Calculated properties

DD-PBE0 on HSE06 geometries gives Ga_Si-Cu_i in alpha-quartz SiO2 (P3221, No. 154) (charge +1, spin 1/2, about C1 symmetry, nucleus: Cu with 4 O at 1.85 to 2.37 Å, part of the defect and with the most spin) (remark: not checked against measurements) a quadrupole coupling eQVzz/h of ⁶³Cu of 85.9 MHz.